First-principles data

r2SCAN with semicore states gives an O atom (bonded to 1 In, 1 Ga and 1 Zn at 1.80 to 2.13 Å) in amorphous InGaZnO4 (cooled at 270 K/ps) (defect-free, quenched sample 2) (remark: such values missed their lab check; a learned potential made the glass) a quadrupole coupling C_Q of ¹⁷O of 5.51 MHz.
ωB97M-V//r2SCAN+rVV10 with a CCSD(T) cluster correction predicts that the reaction SiMe3(NMe2) → SiMe3* + NMe2* (opening one of the surface's Si-O bonds; SiMe3(NMe2) = (dimethylamino)trimethylsilane) on amorphous SiO2 with 4.1 Si-CH3 per nm² (1.45 nm² cell) (remark: not checked against measurements; may include the release of crowding strain; one patch of a glass that a learned potential made; the slab may have a lower form) has a reaction energy (from the separated reactants to the adsorbed products) of 0.78 eV.
one-shot HSE06 on r2SCAN+rVV10 orbitals and geometries gives a free-standing (-101) film of 8 cation layers cut from monoclinic (P21/c) HfO2 (with 1 × (3 O replaced by 2 N) on each face per 35 Å² cell) (remark: not checked against measurements; the k-mesh can miss a band edge) an electron affinity (from the bulk band edge, mean of both faces) of 2.00 eV.
r2SCAN+rVV10//rev-vdW-DF2 gives the reaction TaBr2* + H* → TaBr* + HBr* on N-terminated ε-TaN(10-11) (remark: this method puts whole depositions too far uphill) a reaction energy (each species adsorbed separately) of 2.54 eV.
transition-state theory on r2SCAN+rVV10 predicts that the reaction RuO4 → RuO3* + O* at a full inhibitor layer of benzenethiol (bound by PhSH → C6H5* + S* + ½ H2; 1.9 per nm²) on bare (0001) face of ruthenium (1.57 nm² periodic slab, gas held at 10 Pa) (remark: not checked against measurements; other bonds change too; with estimated vibrations) has a log10 of the reverse rate constant in s⁻¹ (250 °C) of -3.9.
r2SCAN gives molybdenum (No. 229) (compressed along the [110] axis, cell otherwise free to relax) a transverse strain (perpendicular to the load and to [001], at 0.8% compressive strain) of 0.4 %, a transverse strain (perpendicular to the load and to [001], at 2% compressive strain) of 0.9 %, a transverse strain (perpendicular to the load and to [001], at 4% compressive strain) of 1.8 %, a transverse strain (perpendicular to the load and to [001], at 6% compressive strain) of 2.7 %, a transverse strain (perpendicular to the load and to [001], at 8% compressive strain) of 3.7 % and a transverse strain (perpendicular to the load and to [001], at 10% compressive strain) of 4.5 %.
HSE06 on r2SCAN geometries gives a Zn atom (bonded to 5 O at 1.95 to 2.38 Å) in a-GaZnO (Ga:Zn = 1:2) (quenched structure 2, no defects) (remark: such values missed their lab check; a learned potential made the glass) a quadrupole coupling C_Q of ⁶⁷Zn of 23.2 MHz.
r2SCAN+rVV10 predicts that α-PbO2-type TiO2 with 1 Be for Ti and 1 O vacancy in 12 formula units (lowest arrangement found, stress-free) (remark: this method missed its lab check; these methods wrongly put other TiO2 phases below rutile; the α-PbO2-type cell's phonons weren't tested) has an energy relative to the rutile phase of -10.7 meV per formula unit.